Crystal  System  Functional  Remark  Activation energy Ea (reference: reactants adsorbed separately) [eV]
AlI_ads + H_ads → Al_ads + HI_ads on aluminum-terminated Al3Ti(110)  -  optB88-vdW//rev-vdW-DF2  the same calculation in rev-vdW-DF2 missed its lab check; only an estimate, as no saddle converged  2.00
reaction Mo(N(CH3)2)2* + O* → Mo(CH3NCH2)(N(CH3)2)* + OH* on Mo(321)  -  r²SCAN+rVV10//rev-vdW-DF2  the same calculation in rev-vdW-DF2 missed its lab check  1.21
the reaction RuO(C2H5)F3* + H* → RuOF3* + C2H6* on Ru(0001)  -  r²SCAN+rVV10//rev-vdW-DF2  the same calculation in rev-vdW-DF2 missed its lab check; only an estimate, as no saddle converged  1.25
reaction MoO2Br2* + Si* → MoO2Br* + SiBr* on Si-terminated tetragonal MoSi2(112) precovered with 12.1 O per nm²  periodic surface cell of 1.24 square nanometres  r²SCAN+rVV10//rev-vdW-DF2  the same calculation in rev-vdW-DF2 missed its lab check on clean surfaces' barriers; the surface itself rearranges; the layer rearranges into a higher form than its reference, and a lower one may exist; it may split as it lands; the layer has a lower arrangement that the search missed; the barrier may be too high, as the path starts above the reactants' lowest state; the saddle has no imaginary mode on a rigid slab; may include a further rebuilding of the surface  3.01
Langmuir–Hinshelwood step acac(a) + NH3(a) → Hacac(a) + NH2(a) over Ir(111)  Hacac: acetylacetone (enol), acac: acetylacetonate  optB88-vdW//rev-vdW-DF2  the same calculation in rev-vdW-DF2 missed its lab check  1.04
Ti(CH3)Cl3* + H* → TiCl3* + CH4* step on the (100) surface of TiN with mixed N/Ti termination  -  optB88-vdW//rev-vdW-DF2  the same calculation in rev-vdW-DF2 missed its lab check  0.53
the reaction TiBr4* + Al* → TiBr3* + AlBr* on Al-terminated γ-TiAl(110)  -  RPBE//rev-vdW-DF2  -  0.14
the reaction RuH2(PF3)4* + H* → RuH(PF3)4* + H2* on Ru/Si-terminated CsCl-type RuSi(110)  -  r²SCAN+rVV10//rev-vdW-DF2  the same calculation in rev-vdW-DF2 missed its lab check; only an estimate, as no saddle converged  0.36
reaction TiCpCl3* + SiH3* → TiCpCl2* + SiH3Cl* on Si-terminated TiSi(210) (axes b < c < a)  -  optB88-vdW//rev-vdW-DF2  the same calculation in rev-vdW-DF2 missed its lab check  0.26
SiH4* + F* → SiH3* + HF* on Si-terminated TaSi2(10-12)  -  RPBE//rev-vdW-DF2  the surface itself rearranges; the barrier may be far too high, as the path may not begin at the reactant's lowest pose  1.81
reaction Ta(N(CH3)2)2* + H* → Ta(N(CH3)2)* + HN(CH3)2* on Al-terminated Al3Ta(110)  -  r²SCAN+rVV10//rev-vdW-DF2  the same calculation in rev-vdW-DF2 missed its lab check; the saddle is only one stage's, and another may be higher; DFT didn't follow the whole path  1.26
elementary step *HI + *O → *OH + *I on the Si-terminated (011) surface of IrSi (lattice parameters b < a < c)  -  r²SCAN+rVV10//rev-vdW-DF2  the same calculation in rev-vdW-DF2 missed its lab check  0.02
surface reaction CH3NC(CH3)NCH(ads) + O(ads) → CH3NC(CH3)NC(ads) + OH(ads) on Cu(111)  -  RPBE//rev-vdW-DF2  -  0.62
NH2* + O* → NH* + OH* step on the (110) surface of NiAl with mixed Al/Ni termination  -  RPBE//rev-vdW-DF2  a lower minimum lies just before the saddle  1.17
surface reaction CHC(O)CHC(C)O(ads) + O(ads) → CC(O)CHC(C)O(ads) + OH(ads) on Rh(211)  -  r²SCAN+rVV10//rev-vdW-DF2  the same calculation in rev-vdW-DF2 missed its lab check; the slab's lower magnetic state isn't used  1.25
NH3* + I* → NH2* + HI* on Si-terminated CoSi2(111)  -  rev-vdW-DF2  this method missed its lab check  1.51